[DFT (PBEsol)] Ta5Se4 (I4/m): atomic volume = 18 Å^3/atom
[DFT (LDA)] Al2CO (I-42d), N substituting for O, 1 in 8 (remark: doubtful: it includes the strain energy of another functional's geometry): substitutional energy = 3.9 eV
[TM] Sc4Zn3Si (R-3m), neutral Zn vacancy (next to 8 Sc and 6 Zn), 32-atom cell: average DOS within approximately ±0.4 eV of the Fermi level = 0.752 states/eV per atom
[r2SCAN+SOC] Ti6VRh5 (Cmmm) (remark: doubtful: it includes the strain energy of another functional's geometry): enthalpy of formation = -0.7 eV per atom
[DFT (PBEsol)] Zn3HgSSe3 (Pm): atomic volume = 23 Å^3/atom
[DFT (PBEsol)] Sr3Pt7Au2 (C2/m), silver incorporated on the gold sublattice, 1 in every 6 substituted: average DOS within approximately ±0.4 eV of the Fermi level = 0.521 states/eV per atom
[hybrid DFT (HSE06)] (110) GaAlGe surface (F-43m), thickness t = 11.0 Å: computed electronic band gap = 0.0 eV
[DD-RSH-CAM] double perovskite Sr2AlTaO6, gadolinium incorporated on the tantalum sublattice, 1 in every 4 substituted: computed largest spacing between adjacent energy levels near the Fermi level = 4.642 eV, computed E_gap (HOMO-LUMO) = 0.000 eV, total magnetic moment per cell = 5 Bohr magnetons, highest spin moment of any atom = 6.932 Bohr magnetons
[PET-OMat-S (machine-learned potential)] YAu4Sn (P4/mmm), neutral Y vacancy, 24-atom cell, from the pure elements: E_form = 3.6 eV
[HSE03] (100) CaFeO2Cl surface (C2/m), thickness t = 18.7 Å (remark: not the ground state; doubtful: this k-mesh is coarse for a metal): CBM depth below vacuum = 4.8 eV
[DFT (PBEsol)] NiO (R-3m), rhodium incorporated on the nickel sublattice, 1 in every 14 substituted: total magnetic moment per cell = 1 Bohr magnetons, highest spin moment of any atom = 1.311 Bohr magnetons
[DFT (PBEsol)] Zr4FeCu3 (P4/mmm): atomic volume = 16 Å^3/atom
[BEEF-vdW] TaV3Cu2 (Amm2): enthalpy of formation = 0.1 eV per atom
[PET-OMat-S (machine-learned potential)] Al3In5P8 (C2/m) (remark: doubtful: the cell and its end members may not have kept one structure): enthalpy of mixing ΔH_mix from the P63/mmc end members AlP and InP = 49.71 meV/atom
[DFT (r2SCAN)] (0001) TiCo3 surface (R-3m), thickness t = 18.4 Å (remark: doubtful): average DOS within approximately ±0.2 eV of the Fermi level = 0.824 states/eV per atom, near-EF spin polarization = -73.17 %, highest spin moment of any atom = 1.590 Bohr magnetons
[hybrid DFT (HSE06)] YAu2Ga2 (I4/mmm), Li substituting for Ga, 1 in 10 (remark: doubtful: it includes the strain energy of another functional's geometry): substitutional energy = -0.1 eV
[r2SCAN+SOC] Sr3Ir4Sn4 (I-42m), neutral antisite tin on the strontium sublattice, 33-atom cell, chemical potentials of the pure elements (remark: doubtful: it includes the strain energy of another functional's geometry): E_form = 2.8 eV
[DFT (PBEsol)] (001) NbPtAu surface (Cmcm), thickness t = 11.6 Å: γ_surf = 2.2 J/m²
[r2SCAN+SOC] La2PdCu3Sn4 (C222), Bi substituting for Sn (site 2 of 3), 1 in 12: average DOS within approximately ±0.4 eV of the Fermi level = 0.415 states/eV per atom
[hybrid DFT (HSE06)] NiAg8In5 (Pm), neutral vacancy on the indium sublattice (site 5 of 5), 28-atom cell, chemical potentials of the pure elements (remark: doubtful: it includes the strain energy of another functional's geometry): E_form = 0.7 eV
[BEEF-vdW] MnIr5, (010) film, about 11 Å thick, with Co for the outermost Ir: magnetic moment = 0.9 μ_B/atom
[r2SCAN+D3(BJ)-ATM] Ca3Ti5SbO12 (Cm), middle pair (remark: doubtful: it includes the strain energy of another functional's geometry): pair interaction energy (negative = attractive) = 0.362 eV
[hybrid DFT (HSE06)] (110) ScAuCuGa surface (F-43m), thickness t = 8.9 Å (remark: doubtful: it includes the strain energy of another functional's geometry): γ_surf = 1.2 J/m²
[HSE12] (001) BaZnCl4 surface (Pbcn), thickness t = 3.4 Å: computed electronic band gap = 6.3 eV
[PET-MAD-S 1.6 (machine-learned potential)] Hf4NbMoC2N4 (P1): polycrystalline shear wave velocity = 3.688 km/s, ΘD (elastic) = 542.1 K
[HISS] (010) SrAg2Te2 surface (C2/c), thickness t = 8.8 Å: computed direct gap Eg,dir = 2.115 eV
[DFT (PBEsol)] HgMgTe2 (R3m): enthalpy of formation = -0.5 eV per atom
[DFT (r2SCAN)] (100) CaAl2Te4 surface (P4/nbm), thickness t = 4.0 Å: computed electronic band gap = 2.4 eV
[r2SCAN+rVV10] LaScGa6 (P4/mmm), germanium incorporated on the gallium sublattice (next to 8 Ga, 2 La and 2 Sc), 1 in every 24 substituted: substitutional energy = 0.0 eV
[DFT (LDA)] Cd3Zn2SeTe4 (I-4m2) (remark: doubtful: it includes the strain energy of another functional's geometry): enthalpy of formation = -0.3 eV per atom
[optB88-vdW] (010) RbInP surface (C2/m), thickness t = 8.3 Å: valence band maximum below the vacuum level = 2.8 eV
[DFT (r2SCAN)] (11-20) SrCuAs surface (P-6m2), thickness t = 10.4 Å: valence band maximum below the vacuum level = 3.3 eV